{"formula": "PbCdTe₂", "sg": "C2/m, #12", "xc": "DFT-PBE", "remark": "without LO-TO splitting", "highest zone-center phonon [cm⁻¹]": 118}
{"formula": "Al₅P₃As₂", "sg": "R3m, #160", "xc": "DFT-PBE", "lowest optical phonon at the zone centre (negative if imaginary) [cm⁻¹]": 60.30, "mean electronic relative permittivity": 8.633}